Simulation summary

## Ag$_{2}$CaS$_{2}$ (P$\bar{3}$m1, trigonal), external pressure of 20 GPa
HSE results
calculated electronic band gap: 2.22 eV

## SiCl$_{3}$ (R$\bar{3}$, rhombohedral), external pressure of 1.5 GPa
HSE06+D3 results
calculated electronic band gap: 6.22 eV